Q: What does DFT (r2SCAN) give for the Σ3 (110) twist grain boundary in fcc Cu (remark: this method missed its lab check; a lower structure may exist)?
A: The specific grain boundary energy is 0.793 J m-2 and the excess volume per unit area is 0.10 Å.

Q: What does DFT (PBEsol) give for the Σ3 (77-2)/(1 1 10) [1-10] asymmetric tilt GB in bcc Mo (remark: the same calculation in r2SCAN missed its lab check)?
A: The interfacial energy of the grain boundary is 1.499 J m-2.